Computed values

Crystal & Symmetry & Case & Functional & Remark & Result \\
\hline
Nb2Mo4IrPt & Pm & - & DFT-LDA & doubtful: it includes the strain energy of another functional's geometry & energy of formation -0.2 eV per atom \\
Mg$_2$SnSiP$_4$ & I$\bar{4}$, #82 & - & GGA-PBEsol & - & hole mass (harmonic mean over directions) 0.426 m_e; shear modulus (Hill average) 29.03 GPa; Young's modulus (Hill average) 76.22 GPa; elastic constant C11 100.3 GPa; elastic constant C12 51.65 GPa \\
LaYBi$_2$O$_4$Se$_2$ & Amm2, #38 & - & MACE-MPA-0 (machine-learned potential) & - & highest zone-centre vibration of the computed cell 523.2 cm⁻¹ \\
Sc$_4$Zn$_3$Mg & R$\bar{3}$m, #166 & - & PET-MAD-S 1.6 (machine-learned potential) & - & volume 20 Å³ per atom \\
B$_4$N$_2$AsP & Pm, #6 & at 3 GPa & HSE & without LO-TO splitting & top optical phonon 1059 cm⁻¹ \\
Sc$_2$PSe & P4/mmm, #123 & - & PET-OMAD-S (machine-learned potential) & - & volume 19 Å³ per atom \\
Zn$_2$TaN$_3$ & Cmc2$_1$, #36 & - & HSE & - & calculated smallest direct gap 3.554 eV \\
Ag2CdSiSe4 & I-42m & - & HSE & - & mean electron mass 0.14 electron masses \\
Ag2BeIBr3 & Cm & - & GGA-PBEsol & - & bulk modulus 19 GPa \\
L21 TiCu$_2$Al & - & -3% uniaxial strain along [110] & PET-OMat-S (machine-learned potential) & without LO-TO splitting & top optical phonon 306 cm⁻¹ \\
MgZnSn$_2$P$_3$Sb & P1, #1 & - & DFT-LDA & - & volume 25 Å³ per atom \\
Sr$_3$Al$_2$O$_6$ & I4/mmm, #139 & - & GGA-PBEsol & without LO-TO splitting & top optical phonon 720 cm⁻¹ \\
V$_3$WSi$_2$C$_2$ & P3m1, #156 & - & r²SCAN+SOC & - & volume 12 Å³ per atom \\
TaV$_2$Mn & Immm, #71 & - & TM & - & density of states within about 0.2 eV of the Fermi level 0.728 states/eV per atom; mean Fermi velocity 3.950 10⁵ m/s \\
RbLiMgS$_2$ & I$\bar{4}$m2, #119 & - & GGA-PBEsol & - & static permittivity 9 \\
AlHfPd$_2$ & P4/mmm, #123 & on the lattice of MgHfPd2 & r²SCAN & - & resistivity times mean free path, ρλ (in the basal plane) 9.595 10⁻¹⁶ Ω m²; resistivity times mean free path, ρλ (along c) 9.277 10⁻¹⁶ Ω m² \\